Calculated properties

We ran DFT-PBEsol on LaPaO₄ in R-3m and found that its net magnetic moment μ is 0.0 μ_B/atom.

When Mg₇Cd₈Zn₁₆SnTe₃₂ in Cm is calculated with HSEsol, the average volume per atom is 31 Å3/atom.

We ran DFT-r2SCAN on Ba₅Sr₂O₅(O₂)₂ in P-1 and found that its net magnetic moment μ is 0.0 μ_B/atom.

We ran DFT-r2SCAN on VFePt₂ in Pmmn and found that its maximum local magnetic moment is 3.17 Bohr magnetons, its volume magnetization μ0M is 0.33 T and its modulus of the electron spin polarization P(EF) is 3 %.

We ran DFT-HSE06 on Cs₂MgGeTe₄ in Fddd and found that its calculated bandgap is 1.4 eV.

When RhPd₆Ag₇Zn₆ in Cm is calculated with DFT-r2SCAN, the crystal density is 10.37 g cm⁻³, the energy relative to competing phases is 85 meV/atom, the cohesive energy is 3.23 eV/atom and the DOS at the Fermi level is 0.23 per eV per atom.

We ran DFT-PBEsol on the (10-10) surface of HfTi2SbN2 in P63/mmc and found that its E_surf is 1.4 J m-2.

We ran DFT-r2SCAN on MgSc₂Se₄ spinel and found that its crystal density is 4.09 g cm⁻³, its energy relative to competing phases is -6 meV/atom and its cohesive energy is 4.67 eV/atom.

We ran DFT-r2SCAN on BaYPt₄ in F-43m and found that its formation energy from the elements is -0.9 eV/atom.

When Cs₃Ga₆Ge₇As₄ in F-43m is calculated with r²SCAN+rVV10, the bulk modulus is 54 GPa.

We ran HSE06, as a correction to r²SCAN+rVV10 on the (1-43) face of CsCd₄Al₅Te₁₂ in P1 (remark: a learned potential puts a cut that couldn't be used 0.08 J/m² lower) and found that its ionisation energy (IE) of the most stable crystal face calculated with HSE06 is 5.78 eV and its HSE06 electron affinity is 3.05 eV.

When HfV2MoO10 in Pmn21 is calculated with G0W0@r²SCAN, the calculated difference between the direct and fundamental G0W0 band gaps without excitonic effects is 0.08 eV.